Computed values

At the hybrid DFT (HSE06) level, a cubic CdSe (110)/InGaAs$_2$ (112) [zincblende (110)] heterostructure, coincidence cell 2 (remark: not checked against measurements) shows a barrier height for holes going from CdSe to InGaAs$_2$ of -0.96 eV and a barrier height for electrons going from InGaAs$_2$ to CdSe of -0.16 eV.

At the r²SCAN with hybrid band edges level, amorphous Ge0.9Sm0.1O1.95 on GaN (remark: a learned potential made the glass; 4f levels left out) shows a barrier height for holes going from GaN to Ge$_{0.9}$Sm$_{0.1}$O$_{1.95}$ of 2.11 eV.